Simulation summary

Calculations on RbNaF2 (space group P4/mmm) with LAK (remark: doubtful) yield a hole effective mass (harmonic mean over directions) of 1.986 m0.